Simulation summary

Formula, Space group, Case, Functional, Longest Pb–neighbour distance in the first coordination sphere [Å], out-of-plane strain normal to (001) [%]
O3PbZr, "Amm2, orthorhombic", +2% biaxial strain in the (001) plane, PBE, 2.710, -1.781